α-cristobalite SiO2(101) with 4.9 Q3 silanols (single Si-OH) per nm², reaction O-Co(C5H5)* + H2O2 → O-Co(OOH)* + CpH (co-reactant's ligand exchange; following O-H* + CoCp2 → O-Co(C5H5)* + CpH; the grafted Co is bonded to one O and one OH of the surface), 1.63 nm² cell; rev-vdW-DF2//r2SCAN+rVV10 (remark: not checked against measurements; the reference surface isn't in its lowest form; the reference surface relaxed to a lower form; the surface rearranged as it relaxed); E_ads before reaction (negative = bound): -1.45 eV; energy of reaction between isolated reactants and isolated products: 0.32 eV; ΔE_rxn from the separated reactants to the adsorbed products, prior to desorption: -0.72 eV; desorption energy E_des (gaseous product): 1.04 eV